First-principles data

orpiment (As2S3) [P21/c], against: CdTe
functional: G0W0 from r²SCAN
theoretical G0W0 band gap: 2.67 eV
measured: band gap = 2.5 eV (monoclinic)